Computed values

When a Si atom (in C3H10NSi; bonded to N and 3 C) of reacted SiMe3(NHSiMe3) (split into C3H10NSi (on Hf) and C3H9Si (on O)) on bare m-HfO2(001) surface (surface coverage 0.95 nm⁻²) is calculated with HSE06 ΔSCF on r2SCAN+rVV10 geometries (remark: not checked against measurements; the surface is metastable, as it has a lower form; other products may be lower), the Si 2p3/2 BE shift relative to Si bonded to N and 3 C in gaseous SiMe3(NHSiMe3) is -0.16 eV.
We ran PBEsol on HSE06 geometries on a Li_{i}-Al_{Si} pair in alpha-quartz silicon dioxide (space group P3221, trigonal) (charge -1, spin 1/2, about C1 symmetry, nucleus: O with 2 Si at 1.60 to 1.67 Å, 1.67 Å from the atom with the most spin) (remark: this charge is never the stable one) and found that its isotropic part of the ¹⁷O hyperfine tensor is -96.2 MHz, its axial component of the ¹⁷O hyperfine tensor, (A∥ − A_iso)/2 is -13.8 MHz, its ¹⁷O quadrupole coupling constant is -4.67 MHz and its Voronoi spin population of the atom is 0.110 electrons.